1. amorphous Se57Sb30Ge13: r²SCAN with HSE06's shift (remark: a learned potential made the glass; this method failed a lab check: Tauc gap, between like materials) theoretical Tauc gap 1.26 eV
2. amorphous H27N11Si62 (2.385 g/cm3): r²SCAN with HSE06's shift (remark: a learned potential made the glass; this method failed a lab check: refractive index) refractive index at 633 nm 3.349
3. amorphous Al2O3-B2O3 (molar ratio 54:46): DFT-r2SCAN (remark: a learned potential made the glass) static dielectric constant 6.39
4. amorphous SiO2-K2O-Al2O3 (molar ratio 77.3:18.4:4.3): DFT-r2SCAN (remark: a learned potential made the glass) static dielectric constant 5.76
5. amorphous Te64Ge28Sb8: r²SCAN with HSE06's shift (remark: a learned potential made the glass) refractive index at 1550 nm 4.768
6. amorphous Te45Ge21Se19Sb15: r²SCAN+rVV10 (remark: a learned potential made the glass) density 5.269 g/cm³, Young's modulus 20.5 GPa, mean coordination 2.64, mean bond length 2.659 Å, formation energy -0.0359 eV/atom
7. amorphous Zn71Mg29 oxide: DFT-r2SCAN (remark: a learned potential made the glass) static dielectric constant 11.6
8. amorphous Hf0.68Al0.17Si0.15O0.77N0.77: DFT-r2SCAN (remark: a learned potential made the glass) static dielectric constant 18.4
9. amorphous B45N45C10 (1.925 g/cm3): DFT-r2SCAN (remark: a learned potential made the glass) static dielectric constant 7.02
10. amorphous Se25.8Te25.8As24Sb13Ge11.5: a learned potential density 4.984 g/cm³, number density 31.47 atoms/nm³, mean coordination 2.705
11. amorphous Te56Se27Si17: r²SCAN with HSE06's shift (remark: a learned potential made the glass; this method failed a lab check: Tauc gap, between like materials) theoretical Tauc gap 0.885 eV
12. amorphous SiO2-TiO2 (molar ratio 94:6): DFT-r2SCAN (remark: a learned potential made the glass) theoretical gap with tail states 4.21 eV
13. amorphous SiO2-ZnO (molar ratio 64:36): DFT-r2SCAN (remark: a learned potential made the glass) static dielectric constant 6.56
14. amorphous La2O3-BaO-HfO2 (molar ratio 53.8:30.8:15.4): r²SCAN+rVV10 (remark: a learned potential made the glass) density 6.286 g/cm³, Young's modulus 69.1 GPa, mean coordination of the cations 6.27, mean bond length 2.473 Å, formation energy -3.54 eV/atom
15. amorphous Ge40S50Te10: r²SCAN+rVV10 (remark: a learned potential made the glass) density 3.558 g/cm³, Young's modulus 24.2 GPa, mean coordination 2.76, mean bond length 2.345 Å, formation energy -0.188 eV/atom
16. amorphous Al0.5Si0.28Y0.22O1.19N0.3: r²SCAN+rVV10 (remark: a learned potential made the glass) density 3.539 g/cm³, Young's modulus 131 GPa, mean coordination of the cations 4.69, mean bond length 1.940 Å, formation energy -2.88 eV/atom
17. amorphous Se75Ge20Sn5: DFT-r2SCAN (remark: a learned potential made the glass) static dielectric constant 8.92
18. amorphous Al2O3-SiO2-MgO (molar ratio 28.2:41:30.8): r²SCAN+rVV10 (remark: a learned potential made the glass) density 2.836 g/cm³, Young's modulus 118 GPa, mean coordination of the cations 4.43, mean bond length 1.817 Å, formation energy -3.08 eV/atom
19. amorphous Si63B21K16 oxide: DFT-r2SCAN (remark: a learned potential made the glass) static dielectric constant 4.68
20. amorphous ZnO-GeO2-WO3-SiO2 (molar ratio 50:29:16:5): r²SCAN with HSE06's shift (remark: a learned potential made the glass) theoretical Tauc gap 4.05 eV, refractive index at 633 nm 1.846
21. amorphous SiO2-Al2O3 (molar ratio 71.8:28.2): DFT-r2SCAN (remark: a learned potential made the glass) static dielectric constant 5.10
22. amorphous SiO2-B2O3 (molar ratio 78:22): r²SCAN+rVV10 (remark: a learned potential made the glass) density 2.083 g/cm³, Young's modulus 44.2 GPa, mean coordination of the cations 3.63, mean bond length 1.545 Å, formation energy -2.82 eV/atom
23. amorphous B69Si26P5 oxide: r²SCAN+rVV10 (remark: a learned potential made the glass) density 2.066 g/cm³, Young's modulus 37.2 GPa, mean coordination of the cations 3.32, mean bond length 1.456 Å, formation energy -2.63 eV/atom
24. amorphous Si0.7Al0.18B0.12O1.32N0.35: r²SCAN+rVV10 (remark: a learned potential made the glass) density 2.498 g/cm³, Young's modulus 97.8 GPa, mean coordination of the cations 3.89, mean bond length 1.654 Å, formation energy -2.48 eV/atom
25. amorphous SiO2-Al2O3-Y2O3 (molar ratio 60.6:28.2:11.1): DFT-r2SCAN (remark: a learned potential made the glass) formation energy -3.132 eV/atom
26. amorphous Si0.73B0.27O1.24N0.41: r²SCAN+rVV10 (remark: a learned potential made the glass) density 2.324 g/cm³, Young's modulus 83.5 GPa, mean coordination of the cations 3.69, mean bond length 1.604 Å, formation energy -2.30 eV/atom
27. amorphous Cu64Y23Ti13: DFT-r2SCAN (remark: a learned potential made the glass) density 6.688 g/cm³, mean bond length 2.828 Å, formation energy -0.0965 eV/atom
28. amorphous Ta2O5-TiO2 (molar ratio 44.9:55.1): r²SCAN with HSE06's shift (remark: a learned potential made the glass) theoretical Tauc gap 4.23 eV, refractive index at 633 nm 2.213
29. amorphous Te62Sb38: r²SCAN+rVV10 (remark: a learned potential made the glass) density 5.920 g/cm³, Young's modulus 21.8 GPa, mean coordination 2.63, mean bond length 2.904 Å, formation energy 0.00246 eV/atom
30. amorphous As20Sb20Se60: r²SCAN+rVV10 (remark: a learned potential made the glass) density 4.850 g/cm³, Young's modulus 17.5 GPa, mean coordination 2.47, mean bond length 2.538 Å, formation energy -0.109 eV/atom
31. amorphous Al2O3-SiO2-GeO2 (molar ratio 28.2:50:21.8): r²SCAN with HSE06's shift (remark: a learned potential made the glass) theoretical Tauc gap 5.03 eV, refractive index at 633 nm 1.595
32. amorphous S50Se37Ge13: r²SCAN with HSE06's shift (remark: a learned potential made the glass; this method failed a lab check: Tauc gap, between like materials) theoretical Tauc gap 1.91 eV